Calculated properties

r2SCAN on HSE06 geometries run on c-silicon, point defect Zn_Si, charge 0, spin 1, about C3v symmetry, nucleus: Si with 4 Si at 2.33 to 2.36 Å, 3.95 Å from the atom with the most spin, mean of 3 alike (remark: the ground state is unsure; sensitive to the k-mesh; the isotropic part lacks core polarization) finished: isotropic hyperfine interaction with the ²⁹Si nucleus = 1.81 MHz, anisotropic ²⁹Si hyperfine constant b (A∥ = a + 2b) = -0.70 MHz
DD-PBE0 on HSE06 geometries run on 4H-silicon carbide [P6₃mc], V_Si–P_Si complex, 4H polytype, charge 0, spin 3/2, on the hexagonal site of Si and the quasi-cubic site of Si, about Cs symmetry, nucleus: Si with 4 C at 1.84 to 1.91 Å, 1.84 Å from the atom with the most spin, mean of 2 alike (remark: the isotropic part lacks core polarization) finished: isotropic hyperfine interaction with the ²⁹Si nucleus = 9.26 MHz, anisotropic ²⁹Si hyperfine constant b (A∥ = a + 2b) = -0.25 MHz
HSE06 run on β-silicon nitride [P6₃/m], point defect Feᵢ, charge -2, spin 1, about Cs symmetry, nucleus: Si with 4 N at 1.71 to 1.74 Å, 3.69 Å from the atom with the most spin, mean of 2 alike (remark: the isotropic part lacks core polarization) finished: isotropic hyperfine interaction with the ²⁹Si nucleus = 9.59 MHz, anisotropic ²⁹Si hyperfine constant b (A∥ = a + 2b) = -0.39 MHz
DD-PBE0 on HSE06 geometries run on sinoite (disilicon dinitride oxide), V_O–N_O complex, charge +2, spin 1/2, about Cs symmetry, nucleus: Si with 4 N at 1.68 to 1.75 Å, 1.68 Å from the atom with the most spin, mean of 2 alike (remark: the isotropic part lacks core polarization) finished: isotropic hyperfine interaction with the ²⁹Si nucleus = 35.7 MHz, anisotropic ²⁹Si hyperfine constant b (A∥ = a + 2b) = -1.04 MHz
DD-PBE0 on HSE06 geometries run on alpha-quartz silica [P3₂21], point defect Ga_Si, charge 0, spin 1/2, about C1 symmetry, nucleus: Si with 4 O at 1.60 to 1.63 Å, 3.53 Å from the atom with the most spin (remark: HSE06, which gave the structure, may spread the hole too far; the isotropic part lacks core polarization) finished: isotropic hyperfine interaction with the ²⁹Si nucleus = 2.18 MHz, anisotropic ²⁹Si hyperfine constant b (A∥ = a + 2b) = -0.39 MHz